First-principles data

Sn substituting for Si at the (112)[1-10] symmetric tilt grain boundary in C11b MoSi2 (substituting on the most open Si site, one solute atom per 0.82 nm²) was studied in r2SCAN meta-GGA (remark: not checked against measurements), where its energy change on moving the solute from a substitutional site in bulk MoSi2 to the segregation site equals -0.66 eV.
Within DFT (PBEsol), S substituting for Si at the coincidence interface of tetragonal MoSi2(110) with β-Si3N4(0001) (1 solute per 0.53 nm², 3:1 surface unit cell match, twist angle 29.9°, Si3N4 strain 3.1% and 2.8%) (remark: not checked against measurements; an idealized interface, with no sites tried inside the Si3N4) is found to have a solute binding energy at the most stable site relative to a substitutional site in bulk MoSi2, negative if bound of -1.92 eV.
Si substituting for Mo at the coincidence interface of tetragonal MoSi2(110) with N-terminated TiN(111) (1 antisite/0.71 nm², 4:9 surface-cell match, twist angle 0.1°, strain in TiN of 0.9% and 0.6%) was studied in r2SCAN meta-GGA (remark: not checked against measurements; an idealized interface, with no sites tried inside the TiN; the antisite atom relaxes over 1 Å off that site), where its solute binding energy at the most stable site relative to a substitutional site in bulk MoSi2, negative if bound equals -5.84 eV.
Mo substituting for Si at the coincidence interface of tetragonal MoSi2(110) with Si-terminated 3C-SiC(111) (1 antisite/0.71 nm², 4:9 surface-cell match, twist angle 0.1°, strain in SiC of -2% and -2.3%) was studied in r2SCAN meta-GGA (remark: not checked against measurements; an idealized interface, with no sites tried inside the SiC), where its solute binding energy at the most stable site relative to a substitutional site in bulk MoSi2, negative if bound equals -3.50 eV.
Cl substituting for Mo at the coincidence interface of tetragonal MoSi2(110) with N-terminated wurtzite AlN(000-1) (on the highest-compression Mo site, 1 solute per 0.71 nm², 4:9 surface-cell ratio, 0.1° in-plane rotation, AlN under -2.8% and -3.1% strain) was studied in r2SCAN meta-GGA (remark: not checked against measurements; an idealized interface, with no sites tried inside the AlN), where its energy change on moving the solute from a substitutional site in bulk MoSi2 to the segregation site equals -3.29 eV.
S substituting for Si at the coincidence interface of tetragonal MoSi2(110) with bcc Ta(110) (area per solute 1.06 nm², surface cell ratio 3:7, relative rotation 24.7°, residual Ta strain 1.4% / -3.1%) was studied in r2SCAN meta-GGA (remark: not checked against measurements; an idealized interface, with no sites tried inside the Ta), where its solute binding energy at the most stable site relative to a substitutional site in bulk MoSi2, negative if bound equals -1.22 eV.